First-principles data

[r²SCAN] (111) tetragonal manganese aluminum silicide MnAl₂Si surface (P4₂/mnm), ISPIN = 1 (remark: may be polar): surface energy = 1.76 J/m²
[Meep, on r2SCAN] orthorhombic Hf-Co-Al compound HfCoAl₂ (Cmcm): wire-grid extinction ratio at 248 nm = 32.6 dB, wire-grid transmittance at 248 nm = 45 %
[derived from HSE06, and from the Bethe-Salpeter equation (on r2SCAN's bands, from G0W0's gap), with any spin-orbit correction] β-ZnMoO₄: photon energy of the first bright exciton, with its try's spin-orbit shift = 3.20 eV
[r²SCAN] tetragonal Li-Ni-Sn compound Li₂NiSn₂ (I4₁/amd): bulk modulus = 63 GPa